Compound & Symmetry & System & Functional & Remark & Result \\
\hline
rhombohedral Ag$_2$LaCd & R$\bar{3}$m, no. 166 & - & PET-OMAD-S (machine-learned potential) & - & lowest optical phonon at the zone centre (negative if imaginary) 45.55 cm⁻¹ \\
trigonal ordered In$_{0.25}$Al$_{0.75}$P$_{0.75}$As$_{0.25}$ & P3m1, no. 156 & keeping the GaAl$_3$P$_3$As lattice & PBEsol & - & lowest optical phonon at the zone centre (negative if imaginary) 47.40 cm⁻¹; mean electronic relative permittivity 9.016; long-wavelength refractive index (mean over directions) 3.003; birefringence (extraordinary less ordinary index) 0.092 \\
tetragonal ordered Mg$_{0.2}$Hg$_{0.4}$Zn$_{0.4}$Se & I$\bar{4}$m2, no. 119 & - & HISS & - & lowest optical phonon at the zone centre (negative if imaginary) 22.99 cm⁻¹ \\
Rb2PbCl6 & P-3m1 & - & r2SCAN & - & lowest optical phonon at the zone centre (negative if imaginary) 14.72 cm⁻¹ \\
V2AlC MAX phase & P63/mmc & +4.5% uniaxial strain along [1-100], other dimensions held & PBEsol & - & lowest optical phonon at the zone centre (negative if imaginary) 104.5 cm⁻¹ \\
Mg2Cd3S3Se2 & R3m & +3% biaxial strain in the (0001) plane, other dimensions held & PET-MAD-S 1.6+D3(BJ) (machine-learned potential) & - & lowest optical phonon at the zone centre (negative if imaginary) 31.15 cm⁻¹ \\
K4CaSnSe2Te2 & Pm & - & PET-OMat-S+D3(BJ) (machine-learned potential) & - & lowest optical phonon at the zone centre (negative if imaginary) 17.81 cm⁻¹ \\
tetragonal CuAlBaAs$_2$ & I$\bar{4}$m2, no. 119 & - & HSE06 & - & lowest optical phonon at the zone centre (negative if imaginary) 61.80 cm⁻¹ \\
wurtzite-stannite Cu$_2$MgSiS$_4$ & - & - & r2SCAN & - & lowest optical phonon at the zone centre (negative if imaginary) 61.65 cm⁻¹; mean electronic relative permittivity 6.020; long-wavelength refractive index (mean over directions) 2.454 \\
CdZn2SeTe2 & P2 & +1.2% uniaxial strain along [010] & HSE06 & - & lowest optical phonon at the zone centre (negative if imaginary) 31.18 cm⁻¹ \\
tetragonal InGd$_5$ & P4/mmm, no. 123 & - & r2SCAN & doubtful: it relaxed to a cell whose proportions differ from the given one's by over 8% & lowest optical phonon at the zone centre (negative if imaginary) 52.53 cm⁻¹ \\
orthorhombic Ir$_5$Ru & Cmmm, no. 65 & - & HSE06 & - & lowest optical phonon at the zone centre (negative if imaginary) 130.9 cm⁻¹ \\
CaYPt2 & Amm2 & - & PBEsol & - & lowest optical phonon at the zone centre (negative if imaginary) 73.41 cm⁻¹; electron-phonon coupling constant λ 0.202; electrons' mean free path at 300 K 13.31 nm \\
orthorhombic GaAu$_3$Ba$_2$ & Pmm2, no. 25 & - & HSE06 & - & lowest optical phonon at the zone centre (negative if imaginary) 47.63 cm⁻¹ \\
ZrSi2-type HfGe$_2$ & - & biaxial ε$_∥$ = -0.75%, (001) plane & PBEsol & - & lowest optical phonon at the zone centre (negative if imaginary) 77.26 cm⁻¹ \\
cubic Ni$_3$Sb & Pm$\bar{3}$m, no. 221 & - & HSE06 & - & lowest optical phonon at the zone centre (negative if imaginary) 151.2 cm⁻¹ \\
orthorhombic Cd$_6$Ni$_3$RhCo$_2$ & Immm, no. 71 & - & r2SCAN & - & lowest optical phonon at the zone centre (negative if imaginary) 33.63 cm⁻¹ \\
Si2CN4 & Aea2 & +1% biaxial strain in the (001) plane, other dimensions held & r²SCAN+D4 & - & lowest optical phonon at the zone centre (negative if imaginary) 115.4 cm⁻¹; mean electronic relative permittivity 3.352; long-wavelength refractive index (mean over directions) 1.831 \\
Mg4IrPdIn2 & P-6m2 & - & MACE-MPA-0 (machine-learned potential) & - & lowest optical phonon at the zone centre (negative if imaginary) 51.96 cm⁻¹ \\
V4Mo & R-3m & at 8 GPa & r2SCAN & - & lowest optical phonon at the zone centre (negative if imaginary) 218.8 cm⁻¹ \\
tetragonal WVNb & I4mm, no. 107 & - & r2SCAN & - & lowest optical phonon at the zone centre (negative if imaginary) 177.4 cm⁻¹ \\
monoclinic Cu$_2$AuPtPd & Cm, no. 8 & 10 GPa & PBEsol & - & lowest optical phonon at the zone centre (negative if imaginary) 111.1 cm⁻¹ \\
Rh2CoAl4 & R-3m & - & PBEsol & - & lowest optical phonon at the zone centre (negative if imaginary) 103.9 cm⁻¹ \\
cubic InCuAgSc & F$\bar{4}$3m, no. 216 & under biaxial strain of +2% in the (001) plane, other dimensions fixed & PET-OMat-S (machine-learned potential) & - & lowest optical phonon at the zone centre (negative if imaginary) 88.03 cm⁻¹ \\